An O atom (bonded to 2 In, 1 Ga and 1 Zn; 3.68 Å from the defect) at an O vacancy (charge +2; the missing O was bonded to 1 In and 2 Ga; nearest metals Ga at 1.6 Å, Ga at 2.1 Å, In at 2.3 Å, In at 3.3 Å and Zn at 3.6 Å) in amorphous InGaZnO4 cooled from the melt at 270 K/ps was studied in HSE06 on r²SCAN geometries (remark: such values missed their lab check; a learned potential made the glass; includes a lasting rearrangement of the glass), where its electric quadrupole coupling constant C_Q of the O-17 nucleus equals 2.40 MHz.